Calculated properties

| Compound | Symmetry | Case | Functional | Remark | Result |
|---|---|---|---|---|---|
| rutile TiO2 with 2 Dy for Ti and 1 O vacancy in 12 formula units | - | lowest arrangement found, stress-free, space group P1, the ideal rutile cell's axes a ≤ b | DFT (PBEsol) | not checked against measurements; the rutile cell is partly reconstructed; the rutile cell can't hold a distortion that may lower it | length of lattice vector a 4.680 Å; unit cell parameter b 4.695 Å; unit-cell dimension c 3.075 Å; V/f.u. 33.67 Å^3; largest deviation of α, β or γ from 90° 4.7 ° |
| wurtzite BeO | P63mc | vacancy of Be next to interstitial H, in its lowest form at each charge | HSE06 hybrid DFT | not checked against measurements | V_rel (q = -1, E_F = VBM) 3.0 Å^3; trace of the relaxation volume tensor for q = -1, E_F at the CBM -5.0 Å^3; dE_f/dε_∥ ((001) biaxial strain, tension positive, charge state -1, E_F = E_VBM) -115 meV/%; strain derivative of the defect formation energy for uniaxial stress along [100] (tensile strain positive), charge state -1, E_F at the VBM, minimum over defect orientations -59 meV/%; maximum strain derivative of the defect formation energy over orientations, uniaxial tension along [100], charge state -1, Fermi level at the VBM -35 meV/% |